DFT results

Crystal  Symmetry  Case  Method  Result
Gd0.375Lu0.625TaO4  P2/c  statistically disordered mixed crystal  DFT (r2SCAN)  average Lu–O bond length 2.35 Å; average Gd–O bond length 2.39 Å
4H-silicon carbide  -  Ga–F defect pair (Ga_Si–F_C)  hybrid DFT (HSE06)  association energy (energy released on pairing) for p-type limit, E_F = E_v 2.09 eV; association energy (energy released on pairing) for E_F = E_v + E_g/2 1.40 eV; association energy (energy released on pairing) for n-type limit, E_F = E_c 0.94 eV; association energy (energy released on pairing) for neutral pair from neutral constituents 3.98 eV